DFT results

Q: What does HSE06 ΔSCF on r2SCAN+rVV10 geometries give for a surface Hf atom (bonded to 6 O, and to F of the adsorbate; 1.9 Å below the adsorbate-free surface's top heavy atom) beside intact adsorbed HF on HfO₂(1̄11) (monoclinic, hydroxylated, 2.3 terminal OH nm⁻² + 2.3 bridging OH nm⁻²) (adsorbate coverage of 0.76 per nm²) (remark: its lab check passed, but had no case like this; its calibration, in a metal, may not carry over; at best metastable, as a reacted form is lower; less sure for a transition metal in a compound)?
A: The core-level Hf 4f7/2 binding energy (from the vacuum level of the adsorbate-free surface, calibrated to one measured line) is 21.63 eV.